Calculated properties

Within r2SCAN+rVV10, CsMo3Se3 (P6_3/m) is found to have a N_4d(EF) of Mo in states/(eV·Mo atom) of 0.016 and a N_4p(EF) of Se in states/(eV·Se atom) of 0.003.